DFT results

cubic NbVMo2(110) (space group Fm-3m), thickness t = 4.4 Å; HISS+SOC; work function: 4.47 eV
orthorhombic RbKCdSn (space group Amm2); PBEsol; shear modulus (Hill average): 7.70 GPa; Young's modulus (Hill average): 19.62 GPa; Poisson's ratio (Hill average): 0.273; longitudinal speed of sound in a polycrystal: 2.535 km/s; transverse speed of sound in a polycrystal: 1.415 km/s; elastic Debye temperature: 139.1 K
triclinic Cd4Sn5GeO16 (space group P-1), neutral vacancy on the cadmium sublattice (V(Cd)) (site 2 of 2), 26-atom supercell, referenced to the pure elements; HSE06; defect formation energy: 5.64 eV
tetragonal La2Pt3Zn4In (space group P-4m2), neutral lanthanum self-interstitial (La(i)), 30-atom supercell, referenced to the pure elements; r²SCAN+SOC (remark: doubtful: it includes the strain energy of another functional's geometry); defect formation energy: 3.17 eV